DFT results

At the DFT (r2SCAN) level, vacancy-assisted potassium migration in PtAl2 (Fm-3m) (on Al's site, paired with a vacancy of Al) shows a q_Bader(K) at the transition state of 0.71 e, a m_K at the TS of 0 Bohr magnetons, a transition-state relaxation volume of 9.9 Å³, a closest K-Pt contact in the saddle-point configuration of 2.91 Å and a closest K-Al contact in the saddle-point configuration of 3.20 Å.